At the phonons alone in r²SCAN, at 300 K level, C16 Zr$_2$Ni shows a conduction-electron mean free path at 300 K calculated with r2SCAN plus any correction for spin-orbit interaction of 2.1 nm and a ρ$_{ph}$(300 K) of 86.18 uOhm cm.
According to phonons alone in r²SCAN, at 300 K, ScTi$_2$N$_3$ (space group P$\bar{3}$m1) has a conduction-electron mean free path at 300 K calculated with r2SCAN plus any correction for spin-orbit interaction of 4.8 nm and a ρ$_{ph}$(300 K) of 27.33 uOhm cm.
According to phonons alone in r²SCAN, at 300 K, Y6N5 (space group C2/m) has a conduction-electron mean free path at 300 K calculated with r2SCAN plus any correction for spin-orbit interaction of 11.4 nm and a ρ$_{ph}$(300 K) of 27.84 uOhm cm.
At the phonons alone in r²SCAN, at 300 K level, LaB$_2$C$_2$ (space group P4/mbm) shows a conduction-electron mean free path at 300 K calculated with r2SCAN plus any correction for spin-orbit interaction of 12.8 nm and a r2SCAN electron-phonon resistivity at 300 K, SOC-corrected where applicable of 14.41 uOhm cm.
According to the Boltzmann equation for a metal (on r²SCAN's electron-phonon coupling, with PBEsol's spin-orbit correction), Th$_2$Cu$_2$Sn (space group Cmmm) has a conduction-electron mean free path at 300 K calculated with r2SCAN plus any correction for spin-orbit interaction of 3.1 nm, a r2SCAN electron-phonon resistivity at 300 K, SOC-corrected where applicable of 55.33 uOhm cm, a 300 K resistivity of 8-nm-wide square nanowires from r2SCAN, corrected for spin-orbit interaction where applicable of 52.7 uOhm cm, a Drude relaxation time at 300 K (r2SCAN, with any spin-orbit correction) of 7.2 fs, a maximum-to-minimum directional resistivity ratio of 1.55 and an intrinsic (phonon-limited) resistivity along the easy transport direction at 300 K of 42.36 uOhm cm.
At the phonons alone in r²SCAN, at 300 K level, Y$_4$N$_3$ (space group R$\bar{3}$m) shows a conduction-electron mean free path at 300 K calculated with r2SCAN plus any correction for spin-orbit interaction of 10.7 nm and a ρ$_{ph}$(300 K) of 29.95 uOhm cm.
At the phonons alone in r²SCAN, at 300 K level, tetragonal samarium nickel arsenide SmNi4As2 (space group P4_2/mnm, no. 136) shows a conduction-electron mean free path at 300 K calculated with r2SCAN plus any correction for spin-orbit interaction of 3.9 nm and a r2SCAN electron-phonon resistivity at 300 K, SOC-corrected where applicable of 45.06 uOhm cm.
According to phonons alone in r²SCAN, at 300 K, hexagonal praseodymium ruthenium boride PrRu3B2 (space group P6/mmm, no. 191) has a conduction-electron mean free path at 300 K calculated with r2SCAN plus any correction for spin-orbit interaction of 3.5 nm and a r2SCAN electron-phonon resistivity at 300 K, SOC-corrected where applicable of 34.56 uOhm cm.